Simulation summary

CrZr31O15N33 in P1 was studied in DFT-r2SCAN, where its bulk modulus equals 204 GPa. Hf4GaC2 in Cmcm was studied in DFT-r2SCAN, where its bulk modulus equals 175 GPa. NdAlO3 in R-3c was studied in DFT-r2SCAN, where its bulk modulus equals 207 GPa. Within r2SCAN+U, FeAl12Mo11O36 in Cm is found to have a bulk modulus of 134 GPa. GdZn8In14AlSn8Sb32 in P-4 was studied in r2SCAN+rVV10, where its bulk modulus equals 47 GPa. Within DFT-r2SCAN, Ir8Zn4GaSi3 in I4/mmm is found to have a bulk modulus of 265 GPa. W2NiRu in Cmcm was studied in DFT-r2SCAN, where its bulk modulus equals 301 GPa. Within DFT-r2SCAN, La4CrHfRu2O12 in P21/c is found to have a bulk modulus of 184 GPa. Be4PoSe3 in I-42m was studied in r2SCAN+rVV10, where its bulk modulus equals 72 GPa. Zr2Fe3Al in P63/mmc was studied in DFT-r2SCAN, where its bulk modulus equals 129 GPa. Within r2SCAN+rVV10, MgHg2ZnS4 in I-42m is found to have a bulk modulus of 66 GPa. Within DFT-PBEsol, Ta6CN2 in P312 is found to have a bulk modulus of 299 GPa. Within r2SCAN+U, MnGa(PO4)2 in P-1 is found to have a bulk modulus of 109 GPa. Ge3Se4 in C2/m was studied in r2SCAN+rVV10, where its bulk modulus equals 56 GPa. Hf7N in P63/mmc was studied in DFT-r2SCAN, where its bulk modulus equals 127 GPa. Within r2SCAN+U, MnScAlO4 in Pnma is found to have a bulk modulus of 135 GPa. Within DFT-PBEsol, LaRhAuSi in Cmcm is found to have a bulk modulus of 124 GPa. Within DFT-r2SCAN, NiB4 in R-3m is found to have a bulk modulus of 257 GPa. Within DFT-r2SCAN, Hf6N2Po in C2221 is found to have a bulk modulus of 144 GPa. Ac2SbAs in R-3m was studied in r2SCAN+rVV10, where its bulk modulus equals 59 GPa. CuAl2SiO6 in P1 was studied in r2SCAN+U, where its bulk modulus equals 238 GPa. LiCaAlN2 in P21/c was studied in DFT-r2SCAN, where its bulk modulus equals 118 GPa. Li2PdAu in Fm-3m was studied in DFT-r2SCAN, where its bulk modulus equals 77 GPa. Sc4Ru3Ga in Im-3m was studied in DFT-r2SCAN, where its bulk modulus equals 137 GPa. Within r2SCAN+rVV10, La4GeS3 in I4/mmm is found to have a bulk modulus of 78 GPa. HgSc2HfS6 in C2/m was studied in DFT-r2SCAN, where its bulk modulus equals 26 GPa. Within DFT-r2SCAN, Ag20Bi3RuF32 in I-42m is found to have a bulk modulus of 78 GPa. K2HfO3 in Cmcm was studied in DFT-r2SCAN, where its bulk modulus equals 54 GPa. Within DFT-r2SCAN, LiRhCdSn in F-43m is found to have a bulk modulus of 104 GPa. Within r2SCAN+rVV10, CdCN2 in R-3m is found to have a bulk modulus of 103 GPa. Within DFT-r2SCAN, Ti6O11 in C2/m is found to have a bulk modulus of 92 GPa. Sr3Al3Ge2SbO14 in P321 was studied in DFT-r2SCAN, where its bulk modulus equals 109 GPa.